First-principles data

According to PET-OMat-S (machine-learned potential), CoGeW (#189) has a lowest zone-center optical phonon frequency (negative if imaginary) of 75.81 cm-1.
According to PET-MAD-S 1.6 (machine-learned potential), GaAlSb2 (R3m) has a lowest zone-center optical phonon frequency (negative if imaginary) of 45.24 cm-1.
According to PBEsol, C6Si5Sn (#156) has a lowest zone-center optical phonon frequency (negative if imaginary) of 89.91 cm-1 and a direction-averaged optical dielectric constant of 7.624.
At the r²SCAN level, AlCGaO (#160) (P = 5 GPa) shows a lowest zone-center optical phonon frequency (negative if imaginary) of 154.1 cm-1.
According to PET-MAD-S 1.6 (machine-learned potential), epsilon-cobalt monosilicide ((001) plane strained biaxially by -3%, remaining dimensions unchanged) has a lowest zone-center optical phonon frequency (negative if imaginary) of 216.1 cm-1.
According to PET-OMat-S (machine-learned potential), HfWO4 (Pmn21) (remark: doubtful: it relaxed to a cell whose proportions differ from the given one's by over 8%) has a lowest zone-center optical phonon frequency (negative if imaginary) of -211.1 cm-1.
At the PET-MAD-S 1.6 (machine-learned potential) level, gray antimony (Sb) (+0.75% equibiaxial strain in (0001)) shows a lowest zone-center optical phonon frequency (negative if imaginary) of 117.8 cm-1.
According to SevenNet-l3i5+D3(BJ) (machine-learned potential), ClPZn2 (#156) has a lowest zone-center optical phonon frequency (negative if imaginary) of 59.77 cm-1.
According to PBE, anatase (titanium dioxide) (+3% equibiaxial strain in (001)) has a lowest zone-center optical phonon frequency (negative if imaginary) of -67.86 cm-1, a direction-averaged optical dielectric constant of 6.743, a polarization-averaged long-wavelength refractive index of 2.597 and a linear birefringence (e-ray index minus o-ray index) of -0.066. Experimentally, unstrained TiO2 (anatase, I41/amd) has an electronic permittivity of 6.25 (at 600 nm), a refractive index of 2.6 (at 589 nm, natural mineral) and a size of the birefringence of 0.0732 (at 589 nm, 298 K).
At the SevenNet-l3i5 (machine-learned potential) level, BF4InSe (#216) shows a lowest zone-center optical phonon frequency (negative if imaginary) of -81.57 cm-1.
At the PET-OMAD-S (machine-learned potential) level, ZnTiIr2 (Fm-3m) shows a lowest zone-center optical phonon frequency (negative if imaginary) of 165.5 cm-1.
According to MACE-MPA-0+D3(BJ) (machine-learned potential), Mg2O6SnZr (#87) has a lowest zone-center optical phonon frequency (negative if imaginary) of -283.6 cm-1.
According to MACE-MPA-0 (machine-learned potential), BiClHg2 (#160) has a lowest zone-center optical phonon frequency (negative if imaginary) of -30.63 cm-1.
According to r²SCAN, Al3AsNP (#156) (+2% equibiaxial strain in (0001)) has a lowest zone-center optical phonon frequency (negative if imaginary) of 88.01 cm-1.
At the MACE-MPA-0 (machine-learned potential) level, FeMnNiPt (#99) shows a lowest zone-center optical phonon frequency (negative if imaginary) of 100.3 cm-1.
According to PET-MAD-S 1.6 (machine-learned potential), Hg4MgSe2Te3 (#119) has a lowest zone-center optical phonon frequency (negative if imaginary) of 17.87 cm-1.